DFT results

[MACE-MPA-0 (machine-learned potential)] monoclinic Al2CuPt (space group P21, No. 4): modulus of rigidity (Hill average) = 52.94 GPa, isotropic Young's modulus in the Voigt–Reuss–Hill (VRH) scheme = 142.6 GPa, polycrystalline Poisson's ratio ν (Hill average) = 0.347, polycrystalline P-wave velocity = 4.954 km s⁻¹, polycrystalline shear wave velocity = 2.399 km s⁻¹, θD from elastic constants = 332.2 K
[PET-OMAD-S (machine-learned potential)] monoclinic Ge4SnSiN8 (space group Pm, No. 6): modulus of rigidity (Hill average) = 67.59 GPa, isotropic Young's modulus in the Voigt–Reuss–Hill (VRH) scheme = 175.1 GPa, highest Gamma-point phonon wavenumber of the calculated cell = 930.7 cm^-1, ΔH_mix relative to Ge2SiN4 (Pm) and Ge2SnN4 (Pm) = 30.15 meV/atom
[Stillinger-Weber (force field)] tetragonal Cd4S2TeSe (space group I-42m, No. 121): modulus of rigidity (Hill average) = 31.54 GPa, isotropic Young's modulus in the Voigt–Reuss–Hill (VRH) scheme = 79.20 GPa, highest Gamma-point phonon wavenumber of the calculated cell = 364.5 cm^-1, ΔH_mix relative to Cd2SSe (P-4m2) and Cd2STe (P-4m2) = 3.841 meV/atom, polycrystalline Poisson's ratio ν (Hill average) = 0.256, polycrystalline P-wave velocity = 4.216 km s⁻¹
[r²SCAN] monoclinic GaInAl2P4 (space group Pm, No. 6): modulus of rigidity (Hill average) = 46.39 GPa, isotropic Young's modulus in the Voigt–Reuss–Hill (VRH) scheme = 117.3 GPa, ΔH_mix relative to In3GaP4 (Pm) and Al3GaP4 (Pm) = 9.493 meV/atom, polycrystalline Poisson's ratio ν (Hill average) = 0.265, Vickers hardness predicted by an empirical model = 7.005 GPa, polycrystalline P-wave velocity = 6.463 km s⁻¹
[GGA-PBEsol] monoclinic AlInBN3 (space group Cm, No. 8): modulus of rigidity (Hill average) = 67.59 GPa, isotropic Young's modulus in the Voigt–Reuss–Hill (VRH) scheme = 178.0 GPa
[PET-MAD-S 1.6 (machine-learned potential)] monoclinic Tl2Na8ClF7Br2 (space group Pm, No. 6): modulus of rigidity (Hill average) = 15.33 GPa, isotropic Young's modulus in the Voigt–Reuss–Hill (VRH) scheme = 38.32 GPa, highest Gamma-point phonon wavenumber of the calculated cell = 334.0 cm^-1, polycrystalline Poisson's ratio ν (Hill average) = 0.250, polycrystalline P-wave velocity = 3.286 km s⁻¹, polycrystalline shear wave velocity = 1.897 km s⁻¹
[PET-MAD-S 1.6+D3(BJ) (machine-learned potential)] monoclinic ZrHfI8 (space group P2, No. 3): modulus of rigidity (Hill average) = 8.07 GPa, isotropic Young's modulus in the Voigt–Reuss–Hill (VRH) scheme = 19.74 GPa, highest Gamma-point phonon wavenumber of the calculated cell = 222.0 cm^-1, ΔH_mix relative to HfI4 (P2/c) and ZrI4 (P2/c) = -1.136 meV/atom
[MACE-MPA-0 (machine-learned potential)] trigonal Al2InP2As (space group P3m1, No. 156): modulus of rigidity (Hill average) = 32.46 GPa, isotropic Young's modulus in the Voigt–Reuss–Hill (VRH) scheme = 85.59 GPa, elastic stiffness c11 = 135.9 GPa, elastic stiffness c12 = 55.63 GPa, elastic stiffness c13 = 44.21 GPa, elastic stiffness c33 = 146.6 GPa
[MACE-MPA-0+D3(BJ) (machine-learned potential)] Th2Se3S3 (space group Pm): modulus of rigidity (Hill average) = 12.67 GPa, isotropic Young's modulus in the Voigt–Reuss–Hill (VRH) scheme = 33.23 GPa, highest Gamma-point phonon wavenumber of the calculated cell = 352.5 cm^-1, polycrystalline Poisson's ratio ν (Hill average) = 0.312
[MACE-MPA-0 (machine-learned potential)] cubic TaSi (space group Fm-3m, No. 225): modulus of rigidity (Hill average) = 102.9 GPa, isotropic Young's modulus in the Voigt–Reuss–Hill (VRH) scheme = 237.5 GPa, elastic stiffness c11 = 440.4 GPa, elastic stiffness c12 = -48.85 GPa, elastic stiffness c44 = 52.49 GPa, polycrystalline Poisson's ratio ν (Hill average) = 0.153
[MACE-MPA-0 (machine-learned potential)] CdSnO3 (space group R32): modulus of rigidity (Hill average) = 47.27 GPa, isotropic Young's modulus in the Voigt–Reuss–Hill (VRH) scheme = 127.3 GPa, elastic stiffness c11 = 225.1 GPa, elastic stiffness c12 = 132.7 GPa, elastic stiffness c13 = 90.09 GPa, elastic stiffness c33 = 186.3 GPa
[MACE-MPA-0 (machine-learned potential)] monoclinic GaIn4Te5 (space group C2/m, No. 12): modulus of rigidity (Hill average) = 16.46 GPa, isotropic Young's modulus in the Voigt–Reuss–Hill (VRH) scheme = 42.98 GPa, polycrystalline Poisson's ratio ν (Hill average) = 0.306, polycrystalline P-wave velocity = 3.020 km s⁻¹, polycrystalline shear wave velocity = 1.597 km s⁻¹, θD from elastic constants = 171.0 K
[PET-MAD-S 1.6 (machine-learned potential)] tetragonal CdSrSbF (space group P4/nmm, No. 129): modulus of rigidity (Hill average) = 23.96 GPa, isotropic Young's modulus in the Voigt–Reuss–Hill (VRH) scheme = 61.60 GPa, elastic stiffness c11 = 102.1 GPa, elastic stiffness c12 = 22.92 GPa, elastic stiffness c13 = 33.93 GPa, elastic stiffness c33 = 56.58 GPa
[PET-OMat-S (machine-learned potential)] monoclinic Ti4Si3Ge (space group P2/m, No. 10): modulus of rigidity (Hill average) = 54.01 GPa, isotropic Young's modulus in the Voigt–Reuss–Hill (VRH) scheme = 141.2 GPa
[LAK] tetragonal Ca2TeSe (space group P4/mmm, No. 123): modulus of rigidity (Hill average) = 32.43 GPa, isotropic Young's modulus in the Voigt–Reuss–Hill (VRH) scheme = 78.97 GPa, polycrystalline Poisson's ratio ν (Hill average) = 0.218, polycrystalline P-wave velocity = 4.774 km s⁻¹, polycrystalline shear wave velocity = 2.868 km s⁻¹, θD from elastic constants = 303.3 K
[PET-OMAD-S (machine-learned potential)] orthorhombic In4Cu (space group Ccce, No. 68): modulus of rigidity (Hill average) = 6.52 GPa, isotropic Young's modulus in the Voigt–Reuss–Hill (VRH) scheme = 18.76 GPa, polycrystalline Poisson's ratio ν (Hill average) = 0.440, polycrystalline P-wave velocity = 2.800 km s⁻¹, polycrystalline shear wave velocity = 0.920 km s⁻¹, θD from elastic constants = 110.3 K
[PET-OMat-S (machine-learned potential)] trigonal Cu3Ni4Co3 (space group P3m1, No. 156): modulus of rigidity (Hill average) = 76.42 GPa, isotropic Young's modulus in the Voigt–Reuss–Hill (VRH) scheme = 200.5 GPa, elastic stiffness c11 = 299.9 GPa, elastic stiffness c12 = 136.8 GPa, elastic stiffness c13 = 99.23 GPa, elastic stiffness c33 = 327.1 GPa
[GGA-PBE] monoclinic NbTaP2 (space group Cm, No. 8) (remark: doubtful): modulus of rigidity (Hill average) = 111.0 GPa, isotropic Young's modulus in the Voigt–Reuss–Hill (VRH) scheme = 280.5 GPa, polycrystalline Poisson's ratio ν (Hill average) = 0.263
[MACE-MPA-0 (machine-learned potential)] orthorhombic AlGaInAs3 (space group Imm2, No. 44): modulus of rigidity (Hill average) = 26.67 GPa, isotropic Young's modulus in the Voigt–Reuss–Hill (VRH) scheme = 70.00 GPa, polycrystalline Poisson's ratio ν (Hill average) = 0.312, Vickers hardness predicted by an empirical model = 4.028 GPa, polycrystalline P-wave velocity = 4.540 km s⁻¹, polycrystalline shear wave velocity = 2.372 km s⁻¹
[SevenNet-l3i5 (machine-learned potential)] In4Al4P4SbAs3 (space group Cm): modulus of rigidity (Hill average) = 30.29 GPa, isotropic Young's modulus in the Voigt–Reuss–Hill (VRH) scheme = 77.27 GPa, highest Gamma-point phonon wavenumber of the calculated cell = 382.7 cm^-1, ΔH_mix relative to InAlPAs (Pm) and InAlPSb (Pm) = -0.605 meV/atom, polycrystalline Poisson's ratio ν (Hill average) = 0.276, Vickers hardness predicted by an empirical model = 4.573 GPa
[MACE-MPA-0 (machine-learned potential)] rhombohedral In2PSb (space group R3m, No. 160): modulus of rigidity (Hill average) = 18.27 GPa, isotropic Young's modulus in the Voigt–Reuss–Hill (VRH) scheme = 48.64 GPa, elastic stiffness c11 = 80.55 GPa, elastic stiffness c12 = 36.45 GPa, elastic stiffness c13 = 30.98 GPa, elastic stiffness c33 = 74.41 GPa
[PET-OMat-S+D3(BJ) (machine-learned potential)] monoclinic ReTaS4 (space group Pm, No. 6): modulus of rigidity (Hill average) = 43.55 GPa, isotropic Young's modulus in the Voigt–Reuss–Hill (VRH) scheme = 106.7 GPa, polycrystalline Poisson's ratio ν (Hill average) = 0.225
[GGA-PBEsol] Hg3ZnSe2S2 (space group Pm) (remark: doubtful): modulus of rigidity (Hill average) = 17.37 GPa, isotropic Young's modulus in the Voigt–Reuss–Hill (VRH) scheme = 47.42 GPa, polycrystalline Poisson's ratio ν (Hill average) = 0.365, polycrystalline P-wave velocity = 3.359 km s⁻¹, polycrystalline shear wave velocity = 1.549 km s⁻¹, θD from elastic constants = 176.5 K
[PET-OMAD-S (machine-learned potential)] Y2Sc3In3N8 (space group Cmm2): modulus of rigidity (Hill average) = 106.2 GPa, isotropic Young's modulus in the Voigt–Reuss–Hill (VRH) scheme = 265.4 GPa